First-principles data

When KNi2F6 (space group Fm-3m) is calculated with r2SCAN, the energy of formation is -2.3 eV per atom.
We ran r2SCAN on NaMnIO6 (space group R-3) and found that its energy of formation is -1.2 eV per atom.
When URu2Si2 (space group I4/mmm) is calculated with PBE, the energy of formation is -0.7 eV per atom.
We ran r2SCAN on DyAl3Ge3 (space group R3) and found that its energy of formation is -0.3 eV per atom.
We ran r2SCAN on Hf4Ta3N8 (space group R3m) (spin-restricted) and found that its energy of formation is -1.6 eV per atom.
We ran PBE on CrPS (space group P213) and found that its energy of formation is -0.4 eV per atom.
When VMoCl6 (space group F222) is calculated with r2SCAN+U+rVV10, the energy of formation is -1.4 eV per atom.
We ran r2SCAN on KCuH2 (space group Immm) and found that its energy of formation is -0.2 eV per atom.